{"compound": "GeSc2Te4", "system": "2D form, uniaxial ε = +1.6% along the shortest lattice translation", "method": "WC", "remark": "doubtful", "conduction-band effective mass [m_e]": 0.40}
{"compound": "AlB2-type B2Nb", "method": "r2SCAN meta-GGA", "remark": "without LO-TO splitting", "maximum zone-center phonon frequency (no LO-TO splitting) [cm-1]": 805}